DFT results

r²SCAN gives an In atom (bonded to 6 O; 2.78 Å from the defect) at interstitial H (charge +1; as a hydroxyl; nearest metals Zn at 2.4 Å, In at 2.6 Å, In at 2.7 Å, In at 2.8 Å and In at 2.8 Å) in amorphous InGaZnO4 (cooled at 3 K/ps) (remark: such values missed their lab check, which had only other elements; a learned potential made the glass) a C_Q(¹¹⁵In) of -130 MHz and an electric field gradient asymmetry parameter of 0.35.